## S substituting for Al at the coincidence interface of Al3Sc(111) with two sheets of graphene, most stable site, one solute atom per 0.87 nm², matched at 3:16 surface cells, rotated by 30°, graphene strained by 1.8% and 1.8%
r2SCAN+rVV10 results
remark: an idealized interface, with no sites tried inside the graphene
shortest S-Al distance from the solute: 2.46 Å
shortest S-Sc distance from the solute: 2.73 Å
Bader charge of the S solute: -1.57 e
Voronoi volume of the S solute: 21.5 Å³